First-principles data

| compound | space group | functional | result |
|---|---|---|---|
| PdInGa2 | Cmcm | r2SCAN | size of the In NMR quadrupolar coupling C_Q 299 MHz; highest-frequency In NQR line 45.9 MHz; V_zz(Ga) -1.33 ×10²¹ V/m²; EFG asymmetry (Ga) 0.13; size of the Ga NMR quadrupolar coupling C_Q 5.48 MHz; highest-frequency Ga NQR line 2.75 MHz |
| BaNd2Sc2O7 | P42/mnm | r2SCAN | size of the Sc NMR quadrupolar coupling C_Q 12.8 MHz; highest-frequency Sc NQR line 2.71 MHz |
| Co3PdSb12 | R-3 | r2SCAN | size of the Pd NMR quadrupolar coupling C_Q 31.7 MHz; highest-frequency Pd NQR line 9.50 MHz |
| Cr2TaS6 | C2/m | r2SCAN+rVV10 | size of the Ta NMR quadrupolar coupling C_Q 1081 MHz; highest-frequency Ta NQR line 223 MHz |
| C14H16CoN6O4S2 | P-1 | r2SCAN+rVV10 | size of the S NMR quadrupolar coupling C_Q 36.3 MHz; highest-frequency S NQR line 18.2 MHz |
| Sr3InO | C2/m | r2SCAN+rVV10 | size of the O NMR quadrupolar coupling C_Q 1.11 MHz; highest-frequency O NQR line 0.312 MHz |
| KAg3HfS4 | P-43m | r2SCAN+rVV10 | size of the S NMR quadrupolar coupling C_Q 9.67 MHz; highest-frequency S NQR line 4.83 MHz |
| SrBiGaS4 | P21/m | r2SCAN+rVV10 | size of the Bi NMR quadrupolar coupling C_Q 308 MHz; highest-frequency Bi NQR line 50.9 MHz; V_zz(Ga) -1.81 ×10²¹ V/m²; EFG asymmetry (Ga) 0.96; size of the Ga NMR quadrupolar coupling C_Q 7.50 MHz; highest-frequency Ga NQR line 4.29 MHz |
| NbCuZnGa | Pmmm | r2SCAN | size of the Cu NMR quadrupolar coupling C_Q 22.9 MHz; highest-frequency Cu NQR line 11.5 MHz; V_zz(Zn) 5.71 ×10²¹ V/m²; EFG asymmetry (Zn) 0.43; size of the Zn NMR quadrupolar coupling C_Q 16.8 MHz; highest-frequency Zn NQR line 4.88 MHz |
| MgPdSi2 | P21/m | r2SCAN | size of the Pd NMR quadrupolar coupling C_Q 148 MHz; highest-frequency Pd NQR line 44.4 MHz |
| Na2MnSn2S6 | C2/m | r2SCAN | size of the Mn NMR quadrupolar coupling C_Q 13.5 MHz; highest-frequency Mn NQR line 4.05 MHz; V_zz(Sn) 3.15 ×10²¹ V/m²; EFG asymmetry (Sn) 0.09 |
| CuMnPtS4 | Imma | r2SCAN | size of the Mn NMR quadrupolar coupling C_Q 10.6 MHz; highest-frequency Mn NQR line 2.99 MHz |